Simulation summary

A random solid solution of GdGa₀.₇₅Sc₀.₂₅O₃ (space group Pnma) was studied in r2SCAN meta-GGA, where its mixing enthalpy equals 5.6 meV atom⁻¹, its alloy interaction parameter equals 0.149 eV per shared site, its total spin moment per atom equals 0.00 μB/atom, its mass density equals 7.73 g/cm3 and its excess volume relative to Vegard's law equals 0.1 %. Within r2SCAN meta-GGA, a random solid solution of Fe₀.₂₃₃Nb₀.₇₆₇B (space group Cmcm) is found to have a mixing enthalpy of 97.1 meV atom⁻¹, an alloy interaction parameter of 1.086 eV per shared site, a total spin moment per atom of 0.30 μB/atom, a mass density of 7.27 g/cm3 and an excess volume relative to Vegard's law of 2.8 %. Within r2SCAN meta-GGA, a random alloy of Zn0.625Mg0.375Al2O4 (space group Fd-3m) is found to have a mixing enthalpy of -0.7 meV atom⁻¹, an alloy interaction parameter of -0.022 eV per shared site, a mass density of 4.23 g/cm3 and an excess volume relative to Vegard's law of 0.0 %. A random solid solution of (Fe₀.₂₅Ga₀.₇₅)₂O₃ (space group R-3c) was studied in r²SCAN+U, where its mixing enthalpy equals 15.0 meV atom⁻¹, its alloy interaction parameter equals 0.200 eV per shared site, its mass density equals 6.12 g/cm3 and its excess volume relative to Vegard's law equals 0.3 %. Within r2SCAN meta-GGA, a random solid solution of CuAl₀.₇₅Ga₀.₂₅S₂ (space group I-42d) is found to have a mixing enthalpy of 0.5 meV atom⁻¹, an alloy interaction parameter of 0.011 eV per shared site, a mass density of 3.73 g/cm3 and an excess volume relative to Vegard's law of 0.0 %. Within r2SCAN meta-GGA, a random solid solution of La₀.₆₂₅Bi₀.₃₇₅VO₄ (space group I4₁/amd) is found to have a mixing enthalpy of 3.1 meV atom⁻¹, an alloy interaction parameter of 0.080 eV per shared site, a mass density of 5.21 g/cm3 and an excess volume relative to Vegard's law of 0.1 %. Within r2SCAN meta-GGA, a random solid solution of Cu₂V₁.₅As₀.₅O₇ (space group C2/c) is found to have a mixing enthalpy of -1.3 meV atom⁻¹, an alloy interaction parameter of -0.039 eV per shared site, a total spin moment per atom of 0.00 μB/atom, a mass density of 4.04 g/cm3 and an excess volume relative to Vegard's law of 0.5 %. Within r2SCAN meta-GGA, a random alloy of CuAl0.875Ga0.125S2 (space group I-42d) is found to have a mixing enthalpy of 0.3 meV atom⁻¹, an alloy interaction parameter of 0.011 eV per shared site, a mass density of 3.61 g/cm3 and an excess volume relative to Vegard's law of 0.0 %. A random solid solution of (Bi₀.₆₃₃₅As₀.₃₆₆₅)₂Te₃ (space group R-3m) was studied in r²SCAN+rVV10, where its mixing enthalpy equals 14.9 meV atom⁻¹, its alloy interaction parameter equals 0.160 eV per shared site, its mass density equals 7.05 g/cm3 and its excess volume relative to Vegard's law equals 1.8 %. A random solid solution of NbTaAs (25% Nb) (space group I4₁md) was studied in r2SCAN meta-GGA, where its mixing enthalpy equals -1.1 meV atom⁻¹, its alloy interaction parameter equals -0.012 eV per shared site, its mass density equals 11.16 g/cm3 and its excess volume relative to Vegard's law equals 0.0 %. Within r²SCAN+rVV10, a random alloy of W0.641Sn0.359S2 (space group R3m) (remark: The semilocal gap was 0.05 eV narrower at other k-points than at the end members' valleys, so the gap is too wide by about that) is found to have a mixing enthalpy of 172.8 meV atom⁻¹, an alloy interaction parameter of 2.253 eV per shared site, a mass density of 6.19 g/cm3 and an excess volume relative to Vegard's law of 2.1 %. A random solid solution of ZnSn₀.₁₂₅Si₀.₈₇₅P₂ (space group I-42d) was studied in r2SCAN meta-GGA, where its mixing enthalpy equals 8.2 meV atom⁻¹, its alloy interaction parameter equals 0.301 eV per shared site, its mass density equals 3.58 g/cm3 and its excess volume relative to Vegard's law equals 0.0 %. Within r2SCAN meta-GGA, a random solid solution of Ir₀.₇₄₆Rh₀.₂₅₄ (space group Fm-3m) is found to have a mixing enthalpy of -17.9 meV atom⁻¹, an alloy interaction parameter of -0.094 eV per shared site, a mass density of 20.01 g/cm3 and an excess volume relative to Vegard's law of -0.1 %. A random solid solution of Zr₀.₅Ta₀.₅C (space group Fm-3m) was studied in r2SCAN meta-GGA, where its mixing enthalpy equals -25.9 meV atom⁻¹, its alloy interaction parameter equals -0.207 eV per shared site, its mass density equals 10.25 g/cm3 and its excess volume relative to Vegard's law equals -0.6 %. A random alloy of SrTi0.75Ru0.25O3 (space group Pm-3m) was studied in r2SCAN meta-GGA, where its mixing enthalpy equals -13.2 meV atom⁻¹, its alloy interaction parameter equals -0.352 eV per shared site, its total spin moment per atom equals 0.10 μB/atom, its mass density equals 5.46 g/cm3 and its excess volume relative to Vegard's law equals -0.3 %. Within r2SCAN meta-GGA, a random solid solution of Fe₀.₂₅Mn₀.₇₅Pt (space group P4/mmm) (remark: One of its two starts of the spins gave no result, and may have been far lower, so its energies are only upper limits) is found to have a mixing enthalpy of 90.6 meV atom⁻¹, an alloy interaction parameter of 0.966 eV per shared site, a total spin moment per atom of 2.15 μB/atom, a mass density of 14.07 g/cm3 and an excess volume relative to Vegard's law of 1.8 %.